First-principles data

When the (001) facet of wulfenite (lead molybdate) (space group I4_1/a, No. 88) (t_film = 12.3 Å) is calculated with RPBE (remark: doubtful: it includes the strain energy of another functional's geometry), the surface energy per unit area is 0.2 J m⁻².